Calculated properties

pavonite (Bi₃AgS₅) was studied in r2SCAN, where its mean electron effective mass equals 0.32 electron masses. orthorhombic Ge₂SeTe [Pmn2₁] (biaxially strained by +2.4% in the (010) plane) was studied in GLLB-SC, where its mean electron effective mass equals 0.26 electron masses. rhombohedral Al₅Ga₃PAs₇ [R3m] (P = 3 GPa) was studied in r2SCAN, where its mean electron effective mass equals 0.33 electron masses. monoclinic Al₂InP₃ [C2/m] (P = 1 GPa) was studied in TM (remark: doubtful), where its mean electron effective mass equals 0.24 electron masses. Within PBEsol, trigonal MoWO₆ [P3m1] (ordered, space group P3m1, 67% unlike pairs) is found to have a mean electron effective mass of 0.81 electron masses. Within vdW-DF2, AlGaS2 [Cm] (remark: doubtful) is found to have a mean electron effective mass of 0.53 electron masses. wadsleyite (magnesium orthosilicate) (biaxially strained by +2.4% in the (001) plane) was studied in PBEsol, where its mean electron effective mass equals 0.38 electron masses. Within HSE06, tetragonal AlBa₂O₃Br [P4/nmm] is found to have a mean electron effective mass of 0.49 electron masses. Within PBEsol, Cs2HI [P4/mbm] (+0.5% biaxial strain in the (001) plane) is found to have a mean electron effective mass of 0.60 electron masses. CsHgTlCl6 [P312] was studied in BLYP, where its mean electron effective mass equals 0.85 electron masses. Within LDA, orthorhombic aluminum arsenate [C222₁] is found to have a mean electron effective mass of 0.62 electron masses. Within r2SCAN+D3(BJ), orthorhombic C₅H₃I₂N [Fmm2] is found to have a mean electron effective mass of 0.87 electron masses.